First-principles data

Si-H bond oxidation by H2O2 in aqueous solution (Si cluster model Si(SiH3)(OH)2-H) (1 M etchant, +3 explicit H2O, multi-step oxidation) was studied in LC-ωPBE-D3(BJ)/SMD//B3LYP-D4 (remark: this method missed its lab check), where its relative Gibbs energy of the pre-reactive complex (25 °C, separated reactants as zero) equals 23.8 kJ/mol, its Gibbs free energy of the intermediate (adduct) relative to the separated reactants at 25 °C equals 81.0 kJ/mol, its ΔG‡ of TS2 for H transfer with O–H formation, Si–H cleavage and O–O cleavage at 25 °C, measured from the separated reactants equals 140.8 kJ/mol and its relative Gibbs energy of the post-reaction complex (25 °C, separated reactants as zero) equals -434.7 kJ/mol.